Simulation summary

compound, method, remark, result
Fddd SrN₆(011)/P4̄m2 InGaAs₂(100) [zincblende (110)] junction, r²SCAN+rVV10 with HSE06 band edges, -, band offset VBM(film) − VBM(substrate) -2.77 eV; band offset CBM(film) − CBM(substrate) 1.59 eV
P4/mmm MnGa(110) grown on P3̄m1 CaMg₂Bi₂(0001), r²SCAN+rVV10, this method failed a lab check: work of separation, interface separation energy 1.12 J/m^2